DFT results

With r²SCAN, we obtain for Zr₂GeTe [R3m] (remark: metallic, and in good metals electrons carry most of the heat) a B/G ratio of 1.73, a speed of longitudinal sound waves of 5.08 km s⁻¹, a vt of 2.90 km s⁻¹, a mean acoustic wave velocity of 3.22 km s⁻¹, a Debye temperature of 339 K and a minimal lattice thermal conductivity (k_min) of 0.76 W/(m K). Calculations on Ti₈C₃N₃S₂ [P3̄m1] with r²SCAN yield an average QTAIM atomic volume of Ti of 8.2 Å3, an average QTAIM atomic volume of C of 12.8 Å3, an average QTAIM atomic volume of N of 11.8 Å3 and an average QTAIM atomic volume of S of 18.2 Å3.